{"compound": "Sn₂AuLa", "space_group": "P2₁/m, No. 11", "method": "r2SCAN meta-GGA", "real dielectric function ε1(633 nm)": 2.8, "optical dielectric constant (imaginary part, 633 nm)": 24}
{"compound": "InAuO₂", "space_group": "P6₃/mmc, No. 194", "method": "r2SCAN meta-GGA", "mh (∥ ab) [m₀]": 0.56, "c-axis hole mass mh,c [m₀]": 4.1}
{"compound": "LiCa2Br5", "space_group": "Cmcm", "method": "r²SCAN+rVV10", "E(VB) − E(VB−1) [eV]": 0.18}
{"compound": "HgCsBr₂", "space_group": "I4̄2m, No. 121", "method": "r²SCAN+rVV10", "E(VB) − E(VB−1) [eV]": 1.19}
{"compound": "Ca6N3HBr2", "space_group": "P-3m1", "method": "r2SCAN meta-GGA", "E(VB) − E(VB−1) [eV]": 0.00}
{"compound": "CrZrGe", "space_group": "P6̄2m, No. 189", "method": "r2SCAN meta-GGA", "dNN(Cr–Ge) [Å]": 2.52, "dNN(Zr–Ge) [Å]": 2.79}
{"compound": "CsK2PtO2", "space_group": "Pnnm", "method": "r²SCAN+rVV10", "magnitude of the Pt spin magnetic moment with spin-orbit coupling [μB]": 0.33, "magnitude of the O spin magnetic moment with spin-orbit coupling [μB]": 0.18, "total spin magnetic moment with spin-orbit coupling [μB per formula unit]": 0.83}
{"compound": "CsCuF4", "space_group": "I4/mcm", "method": "r²SCAN+SOC", "valence-band spin splitting [meV]": 0.00, "spin-splitting coefficient αVB [eV Å]": 0.00, "conduction band spin-splitting energy [meV]": 0.00, "spin-splitting strength α in the conduction band [eV Å]": 0.00}
{"compound": "PdRuLiSi", "space_group": "F4̄3m, No. 216", "method": "r2SCAN meta-GGA", "ratio of absorption cross-section to particle volume for a small sphere suspended in water at wavelengths of 400 to 700 nm [μm²/μm³]": 20, "ratio of absorption cross-section to particle volume for a small sphere suspended in water at wavelengths of 700 to 1350 nm [μm²/μm³]": 6.6}
{"compound": "InIr₈Y₃", "space_group": "R3m, No. 160", "method": "r2SCAN meta-GGA", "plasma frequency [eV]": 2.87, "root-mean-square Fermi velocity [×10⁵ m/s]": 2.43, "bulk resistivity × electron mean free path [×10⁻¹⁶ Ω m²]": 15.5, "minimum unscreened plasma frequency [eV]": 2.86, "largest principal value of ωp [eV]": 2.90, "ρλ along the most favorable axis [×10⁻¹⁶ Ω m²]": 15.3}
{"compound": "Ra2IBrF2", "space_group": "P4mm", "method": "r²SCAN+rVV10", "electron DOS mass mde [m₀]": 0.52, "effective density of states in the conduction band at 300 K [per cm³]": 9.4e+18, "CB1–CB2 separation [eV]": 0.17, "hole effective mass [m₀]": 2.2, "mh* (DOS) [m₀]": 4.0, "effective density of states in the valence band at 300 K [per cm³]": 2e+20}
{"compound": "V₂TiBaO₈", "space_group": "P3̄m1, No. 164", "method": "r2SCAN meta-GGA", "Pugh's ductility index (B/G)": 2.11, "P-wave velocity VP [km s⁻¹]": 5.84, "transverse sound velocity [km s⁻¹]": 3.15, "average acoustic velocity [km s⁻¹]": 3.51, "characteristic Debye temperature Θ [K]": 419, "κph,min [W/m·K]": 1.1}